Computed values

Crystal; Case; Theory; Remark; lg(k/s⁻¹) for the reaction starting from the adsorbed state, 250 °C
SiO2 (amorphous, Si-CH3 surface density 4.1/nm²); reaction HfCl4 → HfCl3* + Cl*, A = 1.45 nm², P = 10 Pa; transition-state theory on rev-vdW-DF2//r2SCAN+rVV10; "this method missed its lab check on sticking probabilities; an unconfirmed saddle; may include the release of crowding strain; one patch of a glass that a learned potential made; the slab may have a lower form; with estimated vibrations"; -4.3